## SnHCl insertion into H3Sn-NH2
ωB97M-V (Psi4, def2-TZVPD) results
binding energy of the pre-reaction complex: 105.75 kJ/mol
insertion barrier height: -9.69 kJ/mol
reaction energy ΔE: -99.23 kJ/mol

## Sb dopant occupying Si site 1 in layer 3 of an amorphous Ti0.50(Si,Ge)0.50 contact to Si0.5Ge0.5 (3 Ge and 1 Si nearest neighbors, sample 7)
HSE06 with spin–orbit coupling results
bulk-to-site segregation energy: -0.577 eV
Φ_Bn shift: -0.973 eV

## oxygen on a monolayer of Ir on Pt on Ir(111)
r2SCAN (our DFT code, free layers: 2, layers: 4) results
O chemisorption energy at 1/4 ML: -2.10 eV
differential E_ad of O (θ from 1/4 to 1/2 ML): -1.65 eV
adsorption energy of oxygen on increasing the coverage from 1/2 to 1 ML: -0.72 eV
work function change at 1/4 ML: 0.22 eV
O–surface stretching frequency at 1/4 ML: 522 cm^-1

## Σ3(111) CSL boundary in Mo hosting carbon in interstitial void no. 1
r2SCAN (VASP, on a learned potential's structure, mesh ang: 32) results
E_seg per defect: -2.11 eV

## gallium dopant replacing silicon at site 1 of atomic plane 2 (coordinated by 4 Si) at the interface between silicon and amorphous Ti0.50Si0.50, sample 15
PET-MAD (a learned potential, unrelaxed) results
bulk-to-site segregation energy: -0.152 eV

## Se substituted for Ge in an amorphous Ti0.50(Si,Ge)0.50 contact layer on Si0.5Ge0.5 (wide sample 7, site 12, 4 Ti and 2 Ge neighbors)
r2SCAN (our DFT code, on VASP's structure, force limit: 0.01) results
bulk-to-site segregation energy: -2.20 eV
Φ_Bn shift: -0.0754 eV

## amorphous Ni0.50Si0.50 contact to Si with P substituted for Si at film site 4 (neighbours: 6 Ni, sample 2)
a tunnelling model on r2SCAN (VASP, relaxed) results
log10 of the specific contact resistivity in Ω·cm²: -9.09

## O hopping along C(for Si²⁺)-Si³⁺-O at a Si(001)/SiO2 interface, model B (entry 16: Si-Si 2.32 Å, Si-O-Si 138°) at -4.0% strain with charge +1
PET-MAD (a learned potential) results
E_f (relative to the atom in c-Si and the same-charge host): -0.923 eV
reaction energy of the hop: 6.08 eV

## atomic oxygen on the Pt(111) surface following a 300 L O2 exposure at 600 K
kinetic Monte Carlo on the mean of r2SCAN and BEEF-vdW results
remark: a saddle wasn't confirmed
coverage of adsorbed oxygen: 0.042 ML

## Ru(10-13) GB with S_i at site 1 and S_Ru at the large-volume site
LDA (CP2K, on a learned potential's structure) results
area-specific resistance (ASR): 0.6736 fΩ m²

## As diffusion via the O–Si⁴⁺–O path at the SiO2/Si(111) interface (model A, around site 8, ∠Si–O–Si = 131° and 117°)
r2SCAN (VASP, on a learned potential's structure) results
formation energy referenced to the atom in crystalline Si: 3.77 eV
reaction energy of the hop: -0.588 eV

## oxygen on a monolayer of Re on Tc(0001)
r2SCAN (VASP, four layers) results
O chemisorption energy at 1/4 ML: -3.58 eV
differential E_ad of O (θ from 1/4 to 1/2 ML): -3.51 eV
adsorption energy of oxygen on increasing the coverage from 1/2 to 1 ML: -3.03 eV
work function change at 1/4 ML: 0.13 eV
O–surface stretching frequency at 1/4 ML: 564 cm^-1